With GGA-PBEsol, we obtain for a neutral Ca vacancy in BaCaCuBiO5 in P4mm (36-atom cell, from the pure elements) (remark: doubtful) a formation energy E<sub>f</sub> of 7.12 eV.
With rVV10, we obtain for a sheet of ReSeTe in P-1 (1 layer) an ionization potential (IP) of 4.96 eV.
With GGA-PBEsol, we obtain for La5NO2Se4 in C2/m a direction-averaged hole mass m<sub>h</sub> (harmonic mean) of 2.078 m₀.
With HSE, we obtain for Ni<sub>2</sub>Y<sub>2</sub>O<sub>7</sub> in Fd-3m a calculated largest gap near E<sub>F</sub> of 1.697 eV and a calculated E<sub>LUMO</sub> − E<sub>HOMO</sub> of 1.697 eV.
Calculations on Mg<sub>5</sub>S<sub>3</sub>Se<sub>2</sub> in Immm with PET-OMat-S (machine-learned potential) yield a ΔE<sub>f</sub> of -1.34 eV atom⁻¹.
With r2SCAN+D3(BJ)-ATM, we obtain for Sn<sub>2</sub>SrCs<sub>2</sub>Se<sub>4</sub> in C2/m a ΔE<sub>f</sub> of -1.27 eV atom⁻¹.
Calculations on the (0 1 0) surface of SnHgS in P2<sub>1</sub>/m (11.9 Å film) with HSE yield a calculated lowest direct bandgap of 0.570 eV.
Calculations on the (10-10) surface of Pt<sub>3</sub>B<sub>2</sub> in R-3c (5.1 Å film) with HSE yield a WF of 4.90 eV.
With HSE, we obtain for the (0 0 1) surface of AuCsTe<sub>2</sub>Se in C2/c (11.4 Å film) an average nearest-neighbor distance of 2.806 Å, a separation of the film's two opposite outermost atomic planes of 11.10 Å and a smallest interatomic separation of 2.558 Å.
With PBEsol+SOC, we obtain for the (11-20) surface of Co<sub>3</sub>Fe in R-3m (3.7 Å film) a WF of 4.34 eV.
Calculations on Zn substituting for Cu in Y3Cu4Si4 in C2/m (1 in 12) with PET-OMat-S (machine-learned potential) yield a substitution energy E<sub>sub</sub> of 0.12 eV.
With r²SCAN, we obtain for a (11-20)-oriented film of CuSrAs (about 8 Å thick (on the ordered crystal's own axes), with Bi for the outermost As) a WF of 3.20 eV.
Calculations on fluorine replacing oxygen (3-fold site) in Cu<sub>2</sub>SrO<sub>3</sub> in Cmmm (5.56% F) with SG4 yield a density of electronic states g(E) within roughly 0.4 eV on either side of the Fermi level of 0.320 states/eV per atom.
Calculations on silicon replacing selenium in wurtzite magnesium selenide (1 in 36) with SOGGA yield a calculated largest gap near E<sub>F</sub> of 0.888 eV and a calculated E<sub>LUMO</sub> − E<sub>HOMO</sub> of 0.000 eV. In the lab, undoped MgSe (zinc blende, F-43m) shows a band gap of 4.05 eV (300 K).
Calculations on AlGa<sub>2</sub>YN<sub>4</sub> in Pmm2 with HSE yield a mean atomic volume of 12.5 Å3/atom.
Calculations on Al<sub>8</sub>Pd<sub>2</sub>Ce in C2/m with MGGAC yield a net spin moment of 0.09 μB/atom.